According to r²SCAN, a Zn atom (bonded to 4 O; 2.58 Å from the defect) at interstitial H (charge -1; as a hydroxyl; nearest metals Zn at 2.4 Å, Zn at 2.4 Å, Zn at 2.6 Å, In at 2.6 Å and In at 2.7 Å) in amorphous mixed oxide of indium, gallium and zinc in the atomic proportions 3:1:2 (remark: such values missed their lab check; a learned potential made the glass; it may ionize in a larger cell; metals trap two of the electrons, and in HSE06 such forms are almost never as stable as charge +1) has a nuclear quadrupole coupling constant C_Q of ⁶⁷Zn of 16.8 MHz and an EFG tensor asymmetry of 0.58.
At the LAK on r2SCAN geometries level, a Zn atom (bonded to 4 O; 3.30 Å from the defect) at an O vacancy (charge +2; the missing O was bonded to 1 In, 1 Ga and 1 Zn; nearest metals Ga at 1.8 Å, Zn at 1.8 Å, In at 2.2 Å, Zn at 2.8 Å and Zn at 3.3 Å) in low-density amorphous structure of InGaZnO4 at 5.53 grams per cubic centimetre (remark: such values missed their lab check; a learned potential made the glass) shows a nuclear quadrupole coupling constant C_Q of ⁶⁷Zn of -23.1 MHz.